Calculated properties

1. Hf4NO in P2_1/c: mBEEF electronic density of states near the Fermi level (within about 0.4 eV) 0.429 states/eV per atom
2. Ag3Pd in Pmmn, neutral antisite Ag on the Pd sublattice (Ag_Pd), 32-atom supercell: HISS electronic density of states near the Fermi level (within about 0.4 eV) 0.209 states/eV per atom
3. N6YZr5 in C2/m, neutral H interstitial defect (H_i), 36-atom supercell: DFT (PBEsol) electronic density of states near the Fermi level (within about 0.4 eV) 0.296 states/eV per atom
4. CNNb2 in P3m1, neutral H interstitial defect (H_i), 32-atom supercell: r2SCAN+SOC electronic density of states near the Fermi level (within about 0.4 eV) 0.350 states/eV per atom